Simulation summary

formula; symmetry; method; remark; bulk modulus [GPa]
AgSr₅Zn₄; P4/mmm, No. 123; GGA-PBEsol; -; 30
As₅Ga₆Sb; P31m, No. 157; PET-MAD-S 1.6 (machine-learned potential); -; 61
Mg3CdTe4; Pm-3m; PBEsol+SOC; -; 51
Co₂Ga₃La₃; C2/m, No. 12; MACE-MPA-0 (machine-learned potential); -; 64
Hf3TiZn; Cmcm; PET-MAD-S 1.6 (machine-learned potential); -; 96
Fe₅Sn; P3̄m1, No. 164; GGA-PBEsol; -; 170
LaMnP₂Ru; I4̄m2, No. 119; MACE-MPA-0 (machine-learned potential); doubtful: it relaxed to a cell whose proportions differ from the given one's by over 8%; 89
ordered Nb₂WSi₀.₅Ge₁.₅; Amm2, No. 38; r²SCAN; -; 210